First-principles data

SevenNet-l3i5 (machine-learned potential) run on Ag₂NaK₃Te₃ (Amm2, no. 38) finished: Γ-point frequency of the computational cell's topmost phonon branch = 134.6 cm-1
rVV10 run on Sb₂SSe₂ (C2/m, no. 12) finished: Γ-point frequency of the computational cell's topmost phonon branch = 202.1 cm-1